Computed values

adsorbate-free Cu(100) surface, ordered monolayer of the carboxylic acid C12H24O2 (R-COOH → RCOO* + ½ H2, R = undecyl), 5.26 molecules per nm², 2 per cell by BEEF-vdW on rev-vdW-DF2 geometries (remark: not checked against measurements) → reaction energy per molecule (from the uncoated surface and the gas, negative if favourable) -1.23 eV, work function of the uncoated surface 4.74 eV
CH2CC(ads) → CHCC(ads) + H(ads) on the Rh(211) surface by optB88-vdW//rev-vdW-DF2 (remark: the same calculation in rev-vdW-DF2 missed its lab check) → activation barrier from the adsorbed reactant 1.04 eV